Computed values

A 2D slab of Al2In3GaTe2Se4 was studied in MACE-MPA-0 (machine-learned potential), where its ΔE_mix vs. isostructural 2D In5GaTe2Se4 and 2D Al5GaTe2Se4 equals 3.462 meV per atom.